Task: estimate the LC-ωPBE-D3(BJ)/SMD//B3LYP-D4 result for OH⁻(aq) cleavage of the Si-B linkage in SiF$_{3}$-BH$_{3}$⁻, a cluster representing boron-doped silicon (3 additional explicit water molecules, 1 M etchant, associative mechanism) (remark: this method missed its lab check; continuum solvation is poor at so high a charge).
Answer: G$_{rel}$ of the reactant complex (RC) at 25 °C, with the infinitely separated reactants set to zero 44.4 kJ mol⁻¹, ΔG$_{TS1}$ relative to the sum of the isolated reactants (Si–O bond making, T = 25 °C) 72.8 kJ mol⁻¹, ΔG of the first intermediate (adduct) vs. separated reactants at 25 °C 29.9 kJ mol⁻¹, ΔG of TS2 vs. separated reactants (H transfer, 25 °C) 113.4 kJ mol⁻¹, second-intermediate free energy referenced to the free reactants (adduct, 25 °C) 18.7 kJ mol⁻¹ and Gibbs free energy of TS3 (H transfer) relative to the separated reactants at 25 °C 19.9 kJ mol⁻¹

Task: estimate the PBE0-D3(BJ)/SMD//B3LYP-D4 result for the aqueous reaction Hf(OH)$_{3}$-OSi(OH)$_{3}$ + F⁻ (Hf–O cleavage, Hf silicate cluster model) (3 extra explicit H2O, [etchant] = 1 M, incoming ligand coordinates to the metal first) (remark: this method missed its lab check; includes the metal's uptake of water; the metal may hold too few waters; forms with a further bridge, which can be much lower, were left out).
Answer: G$_{rel}$ of the reactant complex (RC) at 25 °C, with the infinitely separated reactants set to zero -42.2 kJ mol⁻¹ and ΔG$_{TS1}$ relative to the sum of the isolated reactants (Hf–F bond making, T = 25 °C) 0.5 kJ mol⁻¹